DFT results

Calculations on VCo3 [I4/mmm] with DFT-PBEsol yield a net magnetization of 0.47 μB/atom.